Calculated properties

a-InGaZnO4 model prepared by cooling at 3 K/ps, random atom, defect-free
functional: r2SCAN ΔSCF
remark: not checked against measurements; a learned potential made the glass
mean In 3d binding energy of 14 sites minus that of all In atoms in the defect-free film: -0.09 eV
In 3d core-level shift (CLS) from the mean In 3d BE of the defect-free film, minimum across 14 sites: -0.62 eV
Eb(In 3d, highest of 14 sites) − Eb(In 3d, defect-free film mean): 0.37 eV
dispersion (1 s.d.) of indium 3d core-level shifts among 14 sites: 0.27 eV
mean shift in In 3d core-electron binding energy (ΔCEBE) across the 7 sites whose first coordination shell is 5 O, measured from the In average in the defect-free film: 0.02 eV
mean shift in In 3d core-electron binding energy (ΔCEBE) across the 7 sites whose first coordination shell is 6 O, measured from the In average in the defect-free film: -0.20 eV